Calculated properties

[DFT-r2SCAN] Al4B11Be5KO28 [P2], (10-1) surface plane (remark: perhaps lowered by a distortion): specific surface energy = 1.39 J/m²
[r²SCAN+rVV10] Bi2O7W [Pca2_1]: net magnetization = 0.00 μB/atom
[r²SCAN+rVV10] Au2CoMo2Te5 [P2_1/m]: net magnetization = 0.10 μB/atom
[DFT-r2SCAN] Nd4Cu5O11 [C2/m]: incompressibility = 154 GPa